DFT results

compound & symmetry & system & functional & remark & smallest-magnitude principal value of the ¹⁷O hyperfine tensor [MHz] & intermediate-magnitude principal value of the ¹⁷O hyperfine tensor [MHz] & oxygen-17 hyperfine interaction tensor eigenvalue farthest from zero [MHz] & core-polarization contribution to the ¹⁷O isotropic hyperfine coupling constant [MHz] \\
\hline
ferroelectric orthorhombic HfO$_2$ & - & nitrogen-on-oxygen substitution paired with an aluminum-on-hafnium substitution, charge +3, spin 1/2, on the O site with 3 Hf at a mean 2.10 Å, about C1 symmetry, nucleus: O with 1 N at 1.32 Å and 2 Hf at 2.16 to 2.52 Å, 1.32 Å from the atom with the most spin & hybrid DFT (HSE06) & the electron may be partly the host's own & 16.4 & 18.6 & -106 & 32.7 \\
α-Al$_2$O$_3$ & R$\bar{3}$c & interstitial copper paired with a nitrogen-on-oxygen substitution, charge +1, spin 1/2, about C1 symmetry, nucleus: O with 4 Al at 1.89 to 2.12 Å and 1 Cu at 2.04 Å, 2.04 Å from the atom with the most spin & hybrid DFT (HSE06) & - & -8.31 & -8.46 & -29.1 & 4.96 \\
Mg1 O1 & - & missing magnesium atom paired with a nitrogen-on-oxygen substitution, charge -1, spin 1, about C2v symmetry, nucleus: O with 6 Mg at 2.08 to 2.14 Å, 2.93 Å from the atom with the most spin, mean of 2 alike & hybrid DFT (HSE06) & - & -0.12 & -0.14 & -12.5 & 3.22 \\
Hf1 O4 Zr1 & Pc & missing zirconium atom paired with a tungsten-on-hafnium substitution, polar orthorhombic phase, Hf and Zr in alternate (001) planes, charge -3, spin 1/2, about C1 symmetry, nucleus: O with 1 W at 1.94 Å, 1 Zr at 2.21 Å and 1 Hf at 2.24 Å, 1.94 Å from the atom with the most spin & hybrid DFT (HSE06) & - & 8.94 & 9.48 & -17.9 & 5.10 \\
monoclinic ZrO$_2$ & P2$_1$/c & silicon-on-zirconium substitution paired with an aluminum-on-zirconium substitution, charge 0, spin 1/2, about C1 symmetry, nucleus: O with 1 Si at 1.64 Å, 1 Al at 2.00 Å and 1 Zr at 2.23 Å, 4.25 Å from the atom with the most spin & hybrid DFT (HSE06) & a lower, rearranged state exists & 0.58 & 0.69 & -11.1 & 3.15 \\